First-principles data

compound	case	theory	remark	Fermi level above the amorphous ZrO2 VBM at which charge states +1 and -1 have equal formation energy [eV]
interstitial H near the interface of amorphous ZrO2 on amorphous Al2O3	3.3 Å into the amorphous ZrO2 from interface 1, bonded to 1 O at charge +1, bonded to 2 Zr at charge -1	TASK	one site in one model; the same calculation in HSE06 missed its lab check	3.22